| formula | symmetry | functional | remark | magnetic moment [μ_B/atom] |
|---|---|---|---|---|
| monoclinic Zr4Zn2O | C2/m | r2SCAN meta-GGA | - | 0.0 |
| TiSi17N24 | Pm | r2SCAN meta-GGA | - | 0.0 |
| monoclinic Cs4Sn2Te7 | C2 | r²SCAN+rVV10 | - | 0.0 |
| tetragonal KSr2Ni5Ge5 | P4/mmm | r²SCAN+rVV10 | - | 0.0 |
| ZnSiN2 | P3m1 | HSE06 hybrid DFT | - | 0.0 |
| monoclinic Y2GaAlO6 | P21/c | r2SCAN meta-GGA | - | 0.0 |
| tetragonal YMnTi2O6 | P42/nmc | r2SCAN meta-GGA | the magnetic order is undecided | 0.1 |
| Rb4Nb12O19 | I4/mmm | r2SCAN meta-GGA | - | 0.0 |
| orthorhombic Co4Ge3As | Pmn21 | r2SCAN meta-GGA | - | 0.0 |
| orthorhombic CdUO4 | Cmmm | r²SCANh | - | 0.0 |
| orthorhombic BiAsSe3 | Pnma | HSE06+D3 | - | 0.0 |
| monoclinic Cs2LuMg2ScSe6 | P21/c | r²SCAN+rVV10 | - | 0.0 |
| orthorhombic LiMg4InO6 | Cmmm | r²SCAN+rVV10 | - | 0.0 |
| triclinic YSc8GaS10 | P-1 | r2SCAN meta-GGA | - | 0.0 |
| tetragonal Ge3Se4Br4 | P-42m | r²SCAN+rVV10 | - | 0.0 |
| Fe7Ir6Sb7 | R3 | r2SCAN meta-GGA | - | 0.9 |
| hexagonal Ti8P9 | P63/mmc | r2SCAN meta-GGA | - | 0.0 |
| triclinic Sr15SnW8O40 | P1 | r2SCAN meta-GGA | - | 0.0 |
| monoclinic Ge3Mo2O12 | P2/m | r²SCAN+rVV10 | - | 0.0 |
| monoclinic RbMo3O9 | C2 | HSE06 hybrid DFT | - | 0.0 |
| orthorhombic Ba3ZnGa | Cmcm | r²SCAN+rVV10 | - | 0.0 |